double perovskite Ba₂InSbO₆ by G0W0 from r2SCAN -> theoretical excess of the least direct gap over the band gap by G0W0, before the exciton 0.00 eV
cubic zinc(II) sulfide by G0W0 from r2SCAN -> theoretical excess of the least direct gap over the band gap by G0W0, before the exciton 0.00 eV